Computed values

## Sc2TiAs3 (space group I4/mmm, #139)
r²SCAN results
bulk elastic modulus: 99 GPa

## NiPdSe (space group Pnma, #62)
r²SCAN results
3d orbital population per Ni atom (occupied states): 8.9
barycentre of the filled part of the Ni 3d band referenced to the Fermi energy: -1.98 eV
4d orbital population per Pd atom (occupied states): 9.3
barycentre of the filled part of the Pd 4d band referenced to the Fermi energy: -2.82 eV
4p orbital population per Se atom (occupied states): 4.4
barycentre of the filled part of the Se 4p band referenced to the Fermi energy: -5.52 eV

## RbSn2BrCl4 (space group I4/mcm, #140)
r²SCAN+rVV10 results
Cl NQCC (absolute value): 18.0 MHz
highest zero-field quadrupole resonance frequency of the Cl nuclei: 8.98 MHz

## Sn4PSe3 (space group P2/c, #13)
r²SCAN+rVV10 results
d_NN(Sn–P): 2.80 Å
d_NN(Sn–Se): 2.89 Å

## Mg2Pt5ZnB2 (space group P4/mbm, #127)
r²SCAN results
volume: 13.5 Å^3/atom

## CrMnCo2 (space group P4/mmm, #123)
r²SCAN results
Drude plasma energy ħΩ_p: 4.14 eV
Fermi velocity v_F (rms): 3.44 ×10⁵ m/s
product of electrical resistivity ρ and carrier mean free path λ: 11.3 ×10⁻¹⁶ Ω m²
minimum plasma energy ħω_p: 4.06 eV
highest plasma frequency ω_p in any direction: 4.30 eV
figure of merit ρλ along the optimal transport axis: 9.50 ×10⁻¹⁶ Ω m²

## RbBC4N4 (space group I4_1/a, #88)
r²SCAN results
2p orbital population per N atom (occupied states): 3.5
nitrogen 2p band centre (filled states only, valence band top at zero): -0.85 eV

## Mg3Zn2Ga9 (space group Immm)
r²SCAN results
Zn 3d PDOS at E_F (states/eV/Zn atom): 0.015
Ga 4s PDOS at E_F (states/eV/Ga atom): 0.11
Ga 4p PDOS at E_F (states/eV/Ga atom): 0.28